DFT results

Pt1 Sb4 (space group Ccce), same cell size and shape as PtPb4; DFT (PBEsol); N(E) within ~0.2 eV of E_F 0.597 states/eV per atom
B2 Co3 Zr1 (space group P6/mmm); DFT (PBE); N(E) within ~0.2 eV of E_F 0.522 states/eV per atom
SiC (space group P-6m2); RPBE; N(E) within ~0.2 eV of E_F 0.288 states/eV per atom; Fermi velocity averaged over the Fermi surface 10.86 10⁵ m/s; relative energy E_rel (reference: Cm structure) 567.3 meV/atom
ε-FeSi-type nickel monosilicide, +4.5% [110] uniaxial strain; revPBE; N(E) within ~0.2 eV of E_F 0.314 states/eV per atom
GST124 (GeSb2Te4) (space group R-3m), +1% (0001) biaxial strain, out-of-plane dimension fixed; r2SCAN meta-GGA (remark: doubtful); N(E) within ~0.2 eV of E_F 0.318 states/eV per atom
C2 Ge5 Pb1 (space group P3m1); GFN1-xTB (tight binding); N(E) within ~0.2 eV of E_F 0.490 states/eV per atom
Al3 N1 P1 Sb1 (space group P3m1), +3% [11-20] uniaxial strain; DFT-LDA; N(E) within ~0.2 eV of E_F 0.233 states/eV per atom; E(ε) − E(0) 4.104 meV/atom; uniaxial stress σ (positive in tension) 2.228 GPa
AgCuCoSn (space group F-43m); WC; N(E) within ~0.2 eV of E_F 0.701 states/eV per atom; Fermi velocity averaged over the Fermi surface 4.322 10⁵ m/s; spin polarization near the Fermi level -39.45 %; maximum spin magnetic moment on a single atom 0.815 μB
Ce3 Ga1 (space group Pm-3m), at 1.5 GPa; PBE+SOC; N(E) within ~0.2 eV of E_F 2.770 states/eV per atom; Fermi velocity averaged over the Fermi surface 1.456 10⁵ m/s
Pd3Bi2AlI2 (space group I-4m2), at 3 GPa; PBE+D3(BJ); N(E) within ~0.2 eV of E_F 0.352 states/eV per atom
Hg1 Mg2 Pt1 (space group P6_3/mmc); DFT (PBEsol); N(E) within ~0.2 eV of E_F 0.450 states/eV per atom
Ti2Ru4PtAl3 (space group R3m), +1.5% uniaxial strain along [0001]; DFT (PBEsol); N(E) within ~0.2 eV of E_F 0.354 states/eV per atom
Ag2 In1 Sn1 (space group P3m1), +2% (0001) biaxial strain, out-of-plane dimension fixed; RPBE (remark: doubtful); N(E) within ~0.2 eV of E_F 0.331 states/eV per atom
half-Heusler ErNiSb (space group F-43m), biaxially strained by -2.25% in the (001) plane; r2SCAN meta-GGA (remark: doubtful); N(E) within ~0.2 eV of E_F 1.738 states/eV per atom
cadmium antimonide (CdSb) (space group P6_3mc); DFT (PBEsol); N(E) within ~0.2 eV of E_F 0.515 states/eV per atom; Fermi velocity averaged over the Fermi surface 7.125 10⁵ m/s
WReO6 (space group P4/mmm), +1% uniaxial strain along [001]; DFT (PBEsol); N(E) within ~0.2 eV of E_F 0.170 states/eV per atom; E(ε) − E(0) 2.366 meV/atom; uniaxial stress σ (positive in tension) 6.058 GPa
Ag5 Ni1 Sn2 (space group Pmm2), +1.6% [001] uniaxial strain; RPBE; N(E) within ~0.2 eV of E_F 0.390 states/eV per atom; E(ε) − E(0) 0.936 meV/atom; uniaxial stress σ (positive in tension) 0.811 GPa
CdI2-type platinum diselenide, -3% [1-100] uniaxial strain; r2SCAN+rVV10 (remark: doubtful: it relaxed to a cell whose proportions differ from the given one's by over 8%); N(E) within ~0.2 eV of E_F 0.063 states/eV per atom; E(ε) − E(0) 7.211 meV/atom; uniaxial stress σ (positive in tension) -3.516 GPa
As2 Fe2 Li1 Zn1 (space group P4mm); SCAN; N(E) within ~0.2 eV of E_F 0.464 states/eV per atom
D022 titanium trialuminide; MS2; N(E) within ~0.2 eV of E_F 0.422 states/eV per atom
Ge1 Pd2 Si1 (space group Pmc2_1), shear strain of +0.75% between the [001] and [010] directions; DFT (PBEsol); N(E) within ~0.2 eV of E_F 0.254 states/eV per atom
AlWN2 (space group Imm2); AM05; N(E) within ~0.2 eV of E_F 0.316 states/eV per atom; Fermi velocity averaged over the Fermi surface 3.870 10⁵ m/s
Mo1 N3 Zr2 (space group Immm); TPSS; N(E) within ~0.2 eV of E_F 0.414 states/eV per atom
NaBaIn2GaP4 (space group P-42m), -4.5% uniaxial strain along [001]; DFT (PBE) (remark: doubtful); N(E) within ~0.2 eV of E_F 0.050 states/eV per atom